RuAsTe (P2₁/c), T = 600 K by r2SCAN => median phonon mean free path for heat conduction 39 nm, median v_g of heat-carrying phonons 2.8 km/s, median lifetime of heat-carrying phonons 14 ps
ordered Ga₀.₂Al₀.₈P (Imm2), T = 600 K by r2SCAN => median phonon mean free path for heat conduction 130 nm, median v_g of heat-carrying phonons 3.8 km/s, median lifetime of heat-carrying phonons 33 ps
InB₄O₇ (Pmn2₁), T = 600 K by r2SCAN => median phonon mean free path for heat conduction 2.6 nm, median v_g of heat-carrying phonons 3.0 km/s, median lifetime of heat-carrying phonons 0.87 ps
Ca₄NiO₆ (calcium nickel oxide) (R3̄c), T = 600 K by r²SCAN+U => median phonon mean free path for heat conduction 6.8 nm, median v_g of heat-carrying phonons 3.8 km/s, median lifetime of heat-carrying phonons 1.8 ps
Fe₂O₃ (iron oxide) (Ia3̄), T = 600 K by r²SCAN+U => median phonon mean free path for heat conduction 30 nm, median v_g of heat-carrying phonons 3.9 km/s, median lifetime of heat-carrying phonons 5.3 ps
Ho2SiO5 (P21/c), at 600 K by r2SCAN => median phonon mean free path for heat conduction 6.3 nm, median v_g of heat-carrying phonons 2.6 km/s, median lifetime of heat-carrying phonons 2.6 ps
ZnMnAl₄Se₈ (zinc manganese aluminum selenide) (C2), T = 300 K by r2SCAN => median phonon mean free path for heat conduction 110 nm, median v_g of heat-carrying phonons 2.3 km/s, median lifetime of heat-carrying phonons 45 ps
MgFeRhO₄ (magnesium iron rhodium oxide) (P4₁22), T = 300 K by r²SCAN+U => median phonon mean free path for heat conduction 170 nm, median v_g of heat-carrying phonons 3.5 km/s, median lifetime of heat-carrying phonons 41 ps
AgGaCr₄S₈ (silver gallium chromium sulfide) (F4̄3m), T = 300 K by r2SCAN => median phonon mean free path for heat conduction 180 nm, median v_g of heat-carrying phonons 2.8 km/s, median lifetime of heat-carrying phonons 64 ps
Ta2FePtSn2 (I-42d), at 300 K by r2SCAN => median phonon mean free path for heat conduction 77 nm, median v_g of heat-carrying phonons 2.4 km/s, median lifetime of heat-carrying phonons 28 ps
Cs₃Cr₂Cl₉ (cesium chromium chloride) (P6₃/mmc), T = 300 K by r²SCAN+U+rVV10 => median phonon mean free path for heat conduction 16 nm, median v_g of heat-carrying phonons 1.5 km/s, median lifetime of heat-carrying phonons 8.0 ps
ordered AuGaSe₁.₅S₀.₅ (C2), T = 300 K by r2SCAN => median phonon mean free path for heat conduction 32 nm, median v_g of heat-carrying phonons 1.5 km/s, median lifetime of heat-carrying phonons 18 ps
CuNi2(PO4)2 (P21/c), at 600 K by r²SCAN+U => median phonon mean free path for heat conduction 24 nm, median v_g of heat-carrying phonons 3.1 km/s, median lifetime of heat-carrying phonons 7.1 ps
β-ZnPrPO, T = 600 K by r2SCAN => median phonon mean free path for heat conduction 37 nm, median v_g of heat-carrying phonons 2.8 km/s, median lifetime of heat-carrying phonons 12 ps
Co₂AlSi₂ (cobalt aluminum silicide) (P3̄m1), T = 300 K by r2SCAN => median phonon mean free path for heat conduction 38 nm, median v_g of heat-carrying phonons 4.2 km/s, median lifetime of heat-carrying phonons 8.0 ps
LaAsO4 (I41/a), at 600 K by r2SCAN => median phonon mean free path for heat conduction 14 nm, median v_g of heat-carrying phonons 2.8 km/s, median lifetime of heat-carrying phonons 3.8 ps
VAlAsO₆ (P4₂nm), T = 600 K by r²SCAN+U => median phonon mean free path for heat conduction 24 nm, median v_g of heat-carrying phonons 5.0 km/s, median lifetime of heat-carrying phonons 3.8 ps
CeSe₂S (P2₁/m), T = 600 K by r²SCAN+rVV10 => median phonon mean free path for heat conduction 7.2 nm, median v_g of heat-carrying phonons 1.6 km/s, median lifetime of heat-carrying phonons 4.4 ps
RbCr3S5 (C2/m), at 600 K by r2SCAN => median phonon mean free path for heat conduction 9.4 nm, median v_g of heat-carrying phonons 2.6 km/s, median lifetime of heat-carrying phonons 3.9 ps
orthorhombic BeSiN2 (Pna21), at 600 K by r2SCAN => median phonon mean free path for heat conduction 50 nm, median v_g of heat-carrying phonons 6.5 km/s, median lifetime of heat-carrying phonons 7.3 ps
KNaS (potassium sodium sulfide) (Pnma), T = 300 K by r2SCAN => median phonon mean free path for heat conduction 12 nm, median v_g of heat-carrying phonons 2.4 km/s, median lifetime of heat-carrying phonons 4.7 ps
MnPO₄F (P1̄), T = 600 K by r²SCAN+U => median phonon mean free path for heat conduction 17 nm, median v_g of heat-carrying phonons 3.8 km/s, median lifetime of heat-carrying phonons 4.1 ps
GaP (gallium phosphide) (P4₂/mnm), T = 300 K by r2SCAN => median phonon mean free path for heat conduction 540 nm, median v_g of heat-carrying phonons 3.1 km/s, median lifetime of heat-carrying phonons 150 ps
AgBi₂RuO₈ (silver bismuth ruthenium oxide) (Cmmm), T = 300 K by r2SCAN => median phonon mean free path for heat conduction 30 nm, median v_g of heat-carrying phonons 2.6 km/s, median lifetime of heat-carrying phonons 9.6 ps